{"formula": "NiGe2 (nickel germanide)", "sg": "Cmce, no. 64", "xc": "r2SCAN", "nitrogen adsorption energy calculated with the r²SCAN functional [eV]": 0.77}
{"formula": "Si2BP", "sg": "Pca21", "xc": "r2SCAN", "incompressibility [GPa]": 122}
{"formula": "MgHg2Se3 (magnesium mercury selenide)", "sg": "Imm2, no. 44", "xc": "evGW0", "calculated E_gap [eV]": 1.2}
{"formula": "Lu3AlO6 (lutetium aluminum oxide)", "sg": "Cmc21, no. 36", "case": "(110) surface, on: cation", "xc": "r2SCAN", "remark": "with the H2O split", "ΔE_ads(H2O) at a metal/metalloid cation site [eV]": -1.63, "ΔΔE_ads(H2O − NH3) at a metal/metalloid ion site [eV]": -0.55}
{"formula": "Ti7Ta8SnC16 (titanium tantalum tin carbide)", "sg": "P-1, no. 2", "xc": "r2SCAN", "atomic volume [A^3/atom]": 11}
{"formula": "AgCu2NbSe4 (silver copper niobium selenide)", "sg": "P-42m, no. 111", "xc": "HSE06", "calculated Eg^dir [eV]": 2.71, "bandgap calculated with spin–orbit coupling (SOC) [eV]": 2.12, "density [g cm⁻³]": 5.18, "ΔE vs. competing phases [meV/atom]": -6}
{"formula": "Hf5NiSb3 (hafnium nickel antimonide)", "sg": "P63/mcm, no. 193", "xc": "r2SCAN", "formation energy from the elements [eV/atom]": -0.6}
{"formula": "Pb7PdZr8O24", "sg": "Cm", "xc": "B3LYP", "remark": "the magnetic order is undecided", "maximum local magnetic moment [μ_B]": 1.18, "μ_0M_s [T]": 0.04, "energy by which FM order is favored over the best competing order [meV per magnetic atom]": 0.0}
{"formula": "Rb4PrBi(IO3)10", "sg": "C2, no. 5", "xc": "r2SCAN", "atomic volume [A^3/atom]": 18}
{"formula": "CaYRh4", "sg": "F-43m", "xc": "r2SCAN", "magnetization M [μ_B/atom]": 0.0}
{"formula": "Fe5Ge2 (iron germanide)", "sg": "R-3m, no. 166", "xc": "r2SCAN", "elastic shear modulus [GPa]": 36, "E [GPa]": 100}
{"formula": "AgIn3As2Se2", "sg": "P-4m2, no. 115", "xc": "r2SCAN", "incompressibility [GPa]": 53}
{"formula": "Zr3N2", "sg": "Immm", "case": "(011) surface", "xc": "r2SCAN+rVV10", "workfunction [eV]": 3.5}
{"formula": "Bi6FeNb3O18 (bismuth iron niobium oxide)", "sg": "P1, no. 1", "xc": "HSE06", "calculated Eg^dir [eV]": 3.74}
{"formula": "Bi8Al16Se31S", "sg": "P1", "xc": "HSEsol", "calculated E_gap [eV]": 3.0}
{"formula": "In7Te10 (indium telluride)", "sg": "R32, no. 155", "xc": "r2SCAN", "ion-clamped dielectric constant (r²SCAN)": 8.42}